Simulation summary

When HgZn3O4 [P3m1] is calculated with GGA-PBE, the density is 7.019 g/cm³, the mean distance to the nearest neighbour is 2.018 Å, the lattice constant a is 3.335 Å, the lattice constant c is 11.32 Å and the mean distance from the Hg site to its 4 nearest neighbours is 2.273 Å. We ran DFT-LDA on a sheet of V4SSeTe6 (remark: doubtful) and found that its work function is 5.29 eV. We ran GGA-PBE on HfTi3Si8 [C222] and found that its lattice constant a is 4.871 Å, its lattice constant b is 8.664 Å, its lattice constant c is 8.371 Å, its density is 5.140 g/cm³, its mean distance to the nearest neighbour is 2.569 Å and its shortest distance from Si to its first shell of neighbours is 2.557 Å. When TiNbO4 [P-4m2] (at 5 GPa) is calculated with GGA-PBE, the change in volume is -3.279 %. We ran PET-MAD-S 1.6 (machine-learned potential) on AuIn2Sn2Sb [R3m] (biaxial ε_∥ = +1.2%, (0001) plane) and found that its energy relative to the unstrained cell is 1.512 meV/atom and its mean in-plane stress, positive in tension is 0.705 GPa. We ran rVV10 on MoSTe [P3m1] (biaxial ε_∥ = +2%, (0001) plane) and found that its energy relative to the unstrained cell is 9.993 meV/atom and its mean in-plane stress, positive in tension is 3.489 GPa. When Ti4ZnPbC2 [P-6m2] is calculated with MACE-MPA-0 (machine-learned potential), the elastic constant C44 is 72.49 GPa. We ran HSE on a sheet of NiCl2 (-1.2% biaxial strain in its plane) and found that its magnetic moment is 0.67 μB per atom. We ran GGA-PBEsol on AlGaN2 [P3m1] and found that its shear modulus (Hill average) is 112.9 GPa, its Young's modulus (Hill average) is 284.2 GPa, its elastic constant C11 is 363.2 GPa, its elastic constant C12 is 132.6 GPa and its elastic constant C13 is 97.77 GPa. When CaZnO2 [P-6m2] is calculated with GGA-PBE, the bulk modulus is 100 GPa. When LiBiTiSnO6 [R3] (uniaxial [11-20] strain of +2.25%) is calculated with revTPSS, the calculated smallest direct gap is 2.497 eV. When LiAgMn2O4 [P2/m] (AFM stacking of FM (001) layers) is calculated with GGA-PBE, the magnetic moment is 0.00 μB per atom. When LiSbS2 [C2/c] (under uniaxial strain of +1.6% in the [010] direction, other dimensions fixed) is calculated with GGA-PBEsol, the energy relative to the unstrained cell is 0.797 meV/atom and the uniaxial stress, positive in tension is 0.961 GPa. When phenacite-type germanium nitride (biaxial ε_∥ = +1.2%, (0001) plane) is calculated with GGA-PBEsol, the calculated smallest direct gap is 1.713 eV. We ran PET-MAD-S 1.6+D3(BJ) (machine-learned potential) on Rb3Na2Br5 [I4/mmm] (+4.5% biaxial strain in the (001) plane) and found that its volume is 37.8 Å³ per atom. We ran GW (G0W0 from PBE) on GaAlAsP [Pmm2] (remark: doubtful: the result may have an error that comes from the set-up or the analysis) and found that its calculated band gap is 1.80 eV.